Simulation summary

* pair of neutral C and Ru atoms in vacuum, lowest state found, referenced to the free atoms: scalar-relativistic PBE0 (remark: not checked against measurements) interatomic potential at 0.45 Å 736.7 eV, interatomic potential at 0.5 Å 545.5 eV, interatomic potential at 0.6 Å 310.1 eV, interatomic potential at 0.7 Å 175.8 eV, interatomic potential at 0.8 Å 96.24 eV, interatomic potential at 0.9 Å 50.64 eV
* pair of neutral N and Ni atoms in vacuum, lowest state found, referenced to the free atoms: scalar-relativistic LDA (remark: not checked against measurements) interatomic potential at 0.9 Å 30.77 eV, interatomic potential at 1 Å 15.60 eV, interatomic potential at 1.1 Å 6.364 eV, interatomic potential at 1.2 Å 0.840 eV, interatomic potential at 1.3 Å -2.283 eV, interatomic potential at 1.4 Å -3.876 eV
* pair of neutral K and Cd atoms in vacuum, lowest state found, referenced to the free atoms: scalar-relativistic PBE0 (remark: not checked against measurements) interatomic potential at 3.25 Å 0.011 eV, interatomic potential at 3.5 Å -0.073 eV
* pair of neutral B and Os atoms in vacuum, lowest state found, referenced to the free atoms: scalar-relativistic MP2 (remark: not checked against measurements; lacks spin-orbit coupling, which matters here) interatomic potential at 1.3 Å 2.894 eV, interatomic potential at 1.4 Å -1.002 eV, interatomic potential at 1.5 Å -3.243 eV
* pair of neutral S and Ca atoms in vacuum, lowest state found, referenced to the free atoms: scalar-relativistic CCSD(T) (remark: not checked against measurements) interatomic potential at 0.45 Å 997.0 eV, interatomic potential at 0.5 Å 750.0 eV, interatomic potential at 0.6 Å 458.0 eV, interatomic potential at 0.7 Å 301.4 eV, interatomic potential at 0.8 Å 199.8 eV, interatomic potential at 0.9 Å 128.5 eV
* pair of neutral Cr and Ru atoms in vacuum, lowest state found, referenced to the free atoms: scalar-relativistic r2SCAN (remark: not checked against measurements) interatomic potential at 2 Å -1.659 eV
* an isolated pair of neutral Cd and Os atoms, lowest electronic state found, relative to the separate atoms: scalar-relativistic Hartree-Fock (remark: not checked against measurements; lacks spin-orbit coupling, which matters here) interatomic potential at 1.8 Å 12.03 eV, interatomic potential at 2 Å 5.422 eV, interatomic potential at 2.2 Å 2.416 eV, interatomic potential at 2.4 Å 1.130 eV, interatomic potential at 2.6 Å 0.664 eV
* pair of neutral O and Sn atoms in vacuum, lowest state found, referenced to the free atoms: scalar-relativistic r2SCAN (remark: not checked against measurements) interatomic potential at 0.5 Å 818.4 eV, interatomic potential at 0.6 Å 456.8 eV, interatomic potential at 0.7 Å 267.2 eV, interatomic potential at 0.8 Å 162.7 eV, interatomic potential at 0.9 Å 101.9 eV, interatomic potential at 1 Å 64.17 eV
* an isolated pair of neutral Li and Cd atoms, lowest electronic state found, relative to the separate atoms: scalar-relativistic LDA (remark: not checked against measurements) interatomic potential at 0.1 Å 9662.3 eV, interatomic potential at 0.125 Å 6657.0 eV, interatomic potential at 0.15 Å 4835.5 eV, interatomic potential at 0.2 Å 2863.8 eV, interatomic potential at 0.25 Å 1851.2 eV, interatomic potential at 0.3 Å 1237.0 eV
* an isolated pair of neutral He and Ir atoms, lowest electronic state found, relative to the separate atoms: scalar-relativistic Hartree-Fock (remark: not checked against measurements; lacks spin-orbit coupling, which matters here) interatomic potential at 0.6 Å 142.9 eV, interatomic potential at 0.7 Å 83.04 eV, interatomic potential at 0.8 Å 49.69 eV, interatomic potential at 0.9 Å 30.16 eV, interatomic potential at 1 Å 18.43 eV, interatomic potential at 1.1 Å 11.38 eV
* an isolated pair of neutral Ge and Br atoms, lowest electronic state found, relative to the separate atoms: scalar-relativistic CCSD(T) (remark: not checked against measurements) interatomic potential at 1.8 Å 0.161 eV, interatomic potential at 2 Å -2.475 eV
* pair of neutral Ar and Ag atoms in vacuum, lowest state found, referenced to the free atoms: scalar-relativistic MP2 (remark: not checked against measurements) interatomic potential at 1.3 Å 35.43 eV, interatomic potential at 1.4 Å 23.69 eV, interatomic potential at 1.5 Å 15.79 eV, interatomic potential at 1.6 Å 10.50 eV, interatomic potential at 1.8 Å 4.688 eV, interatomic potential at 2 Å 2.170 eV
* pair of neutral Rh and W atoms in vacuum, lowest state found, referenced to the free atoms: scalar-relativistic Hartree-Fock (remark: not checked against measurements; lacks spin-orbit coupling, which matters here) interatomic potential at 1.8 Å 5.511 eV, interatomic potential at 2 Å 3.104 eV
* pair of neutral Sc and Re atoms in vacuum, lowest state found, referenced to the free atoms: scalar-relativistic LDA (remark: not checked against measurements; lacks spin-orbit coupling, which matters here) interatomic potential at 1 Å 126.1 eV, interatomic potential at 1.1 Å 74.73 eV, interatomic potential at 1.2 Å 43.30 eV, interatomic potential at 1.3 Å 23.72 eV, interatomic potential at 1.4 Å 11.67 eV, interatomic potential at 1.5 Å 4.521 eV
* an isolated pair of neutral Cr and Zr atoms, lowest electronic state found, relative to the separate atoms: scalar-relativistic MP2 (remark: not checked against measurements; far from CCSD(T), as second order isn't enough) interatomic potential at 1.2 Å 29.46 eV, interatomic potential at 1.3 Å 13.23 eV, interatomic potential at 1.4 Å 2.888 eV, interatomic potential at 1.5 Å -3.566 eV, interatomic potential at 1.8 Å -2.074 eV, interatomic potential at 2 Å 0.440 eV
* pair of neutral Cr and Kr atoms in vacuum, lowest state found, referenced to the free atoms: scalar-relativistic Hartree-Fock (remark: not checked against measurements) interatomic potential at 0.25 Å 9084.4 eV, interatomic potential at 0.3 Å 5970.5 eV, interatomic potential at 0.35 Å 4101.1 eV, interatomic potential at 0.4 Å 2792.9 eV, interatomic potential at 0.45 Å 1968.9 eV, interatomic potential at 0.5 Å 1437.9 eV